Simulation summary

With r2SCAN+U+rVV10, we obtain for Ga2GeO5 in Cc a magnetic moment of 0.00 μB/atom. Calculations on ScAlAc₂O₆ (scandium aluminum actinium oxide) in Fm3̄m with PBE yield a calculated minimum direct band gap of 3.84 eV. With PBE, we obtain for the Ru-Ir-Zn compound RuIr₂Zn in P6₃/mmc (NM calculation) a modulus of elasticity in shear of 144 GPa and an elastic modulus (E) of 364 GPa. Calculations on LuCl3 in R-3 with DD-RSH-CAM with spin-orbit coupling yield a calculated bandgap energy of 8.55 eV. With r2SCAN+U with independent particles and r2SCAN+U's gap, at long wavelengths, we obtain for CsFeO₂ (cesium iron oxide) in I4̄2d (gap: own, wavelength: 589, thickness: 500) a static refractive index in the independent-particle approximation of 1.99 and a long-wavelength birefringence in the independent-particle approximation of 0.032. Calculations on the Mn-Co-Pt compound Mn₈Co₃Pt₅ in Pm3̄m with r2SCAN yield a largest atom-resolved magnetic moment of 3.76 μB, a μ_0M_s of 1.95 T, a Fermi-level spin polarization magnitude of 76 % and an energy by which FM order is favored over the best competing order of 109 meV per magnetic atom. With DD-r2SCANH with spin-orbit coupling, we obtain for Sr₂CeO₄ (strontium cerium oxide) in Pbam a calculated bandgap energy of 5.04 eV. With r2SCAN, we obtain for TiTc₂O₆ (titanium technetium oxide) in P4₂/mnm a magnetic moment of 0.00 μB/atom. With HSE06, we obtain for Rh₂TlSbO₆ in R3̄ a calculated minimum direct band gap of 3.61 eV. Calculations on NbS₄ (niobium sulfide) in I4/mcm with HSEsol yield a magnetic moment of 0.00 μB/atom. Calculations on zinc-blende BeTe with HSE06 yield a calculated bandgap energy of 2.70 eV. As measured, it has a band gap of 2.8 eV (zinc blende, 300 K, indirect, optical reflection). With HSE06, we obtain for RbNa2P in Pmmn a calculated bandgap energy of 0.84 eV. With r2SCAN, we obtain for Sc2Zr3CSb3 in P63/mcm an E_f of -0.94 eV per atom. With PBE, we obtain for Zr₂Ir₂Pt₄B (zirconium iridium platinum boride) in I4/mmm a magnetic moment of 0.00 μB/atom. With r2SCAN, we obtain for the Y-Os-Cd-Zn compound Y₆OsCdZn in Immm a magnetic moment of 0.06 μB/atom. Calculations on Cs₂PdP₂ (cesium palladium phosphide) in Cmcm with PBE yield a V/N of 33.1 A^3/atom. Calculations on ε-Co in P4₁32 with r2SCAN yield a density of 8.97 g/cm³, an energy relative to competing phases of 60 meV/atom, an atomisation energy per atom of 4.67 eV per atom and a density of states at the Fermi level of 0.71 per eV per atom. In experiments on Co (P63/mmc), the cohesive energy is 101.6 kcal/mol (300 K, heat of atomization). In experiments on Co (α, hexagonal, P63/mmc), the density is 8.9 g/cm³. Calculations on the Eu-Rh-Cd compound EuRh₂Cd₂ in I4/mmm with r2SCAN yield a modulus of elasticity in shear of 22 GPa and an elastic modulus (E) of 60 GPa. Calculations on ErRh₂Si (erbium rhodium silicide) in Pnma with PBE yield a K_0 of 156 GPa. With r2SCAN, we obtain for Ba₂Co₂Al₂F₃ (barium cobalt aluminum fluoride) in P4/nmm a V/N of 18.4 A^3/atom. With r2SCAN, we obtain for the Pa-Cu compound PaCu in Pm3̄m a density of 12.59 g/cm³, an atomisation energy per atom of 4.88 eV per atom and a density of states at the Fermi level of 1.571 per eV per atom. Calculations on CsMoF₄ (cesium molybdenum fluoride) in Pmna with PBE yield a V/N of 19.5 A^3/atom. Calculations on KVMoF₆ (potassium vanadium molybdenum fluoride) in Cm (element: V) with r2SCAN+U+V (U and V by linear response) yield a largest atomic magnetic moment from r²SCAN+U+V of 2.30 μB. With r2SCAN, we obtain for the Li-Pd-Zn compound LiPd₅Zn₄ in P4/mmm a modulus of elasticity in shear of 49 GPa and an elastic modulus (E) of 130 GPa.